Simulation summary

Within BEEF-vdW, YMn2Pb2 in I4/mmm (remark: not the ground state) is found to have a density of states within about 0.2 eV of the Fermi energy of 0.923 states/eV per atom, a spin polarization near the Fermi level of -55.12 % and a largest atomic spin magnetic moment of 3.769 μB.
Within BEEF-vdW, Zr<sub>2</sub>CB in Pmma is found to have a density of states within about 0.2 eV of the Fermi energy of 0.400 states/eV per atom.
Nb<sub>4</sub>W in I4/m was studied in LDA+SOC, where its density of states within about 0.2 eV of the Fermi energy equals 1.120 states/eV per atom.
V<sub>2</sub>NAs in P6<sub>3</sub>/mmc was studied in MS-PBEl, where its density of states within about 0.2 eV of the Fermi energy equals 0.739 states/eV per atom.